{"formula": "Sn4S2SeTe", "sg": "R3m", "xc": "TASK", "remark": "doubtful", "hole conductivity effective mass (directional harmonic mean) [m₀]": 0.109}
{"formula": "CuAl2-type iron digermanide", "case": "ε_[001] = +1.5%, uniaxial", "xc": "r2SCAN", "spectral reflectance at 589 nm [%]": 54.96, "refractive index at a wavelength of 589 nm": 3.938, "extinction coefficient κ (λ = 589 nm)": 3.254, "refractive index at a wavelength of 193 nm": 1.225, "extinction coefficient κ (λ = 193 nm)": 2.993}
{"formula": "tetragonal Al4 Ni3 Ru2 W1", "sg": "P4mm", "case": "ε_[110] = +3%, uniaxial", "xc": "r2SCAN", "average lateral strain [%]": -0.723}
{"formula": "Li6TaBiO8", "sg": "Fmm2", "case": "-3% uniaxial strain along [010], other dimensions held", "xc": "r2SCAN", "energy difference ΔE with respect to the unstrained lattice [meV atom⁻¹]": 5.259, "uniaxial stress (tension positive) [GPa]": -5.952}
{"formula": "BeCu2SiTeSe3", "sg": "Cm", "xc": "PBEsol+D3", "calculated energy gap [eV]": 0.28}
{"formula": "PbRhO3", "sg": "P63/mmc", "case": "on the lattice of BaRhO3", "xc": "r2SCAN", "⟨dNN⟩ [angstrom]": 2.182, "Pb-site bond length averaged over the 12 nearest neighbours [angstrom]": 2.962}
{"formula": "tetragonal Cu1 P1 Se2 Y2", "sg": "I-4m2", "xc": "PBEsol", "hole conductivity effective mass (directional harmonic mean) [m₀]": 0.896}
{"formula": "rhombohedral Ag1 In1", "sg": "R-3m", "xc": "PBEsol", "V/N [Å^3/atom]": 20.0}